First-principles data

| Compound | System | Functional | Remark | Perpendicular height above the outermost heavy atom of the adsorbate-free substrate [Å] |
|---|---|---|---|---|
| clean NiSi(010) (Pnma setting, b the shortest axis) | O atom (bonded to C; O-C 1.14 Å) of intact adsorbed Ni(CO)4, surface concentration Γ = 0.89 nm⁻² | r2SCAN+rVV10 | the thin slab distorts; the surface is metastable, as it has a lower form; partly dissociated, with a bond stretched by over 18%; at best metastable, as a reacted form is lower | 5.1 |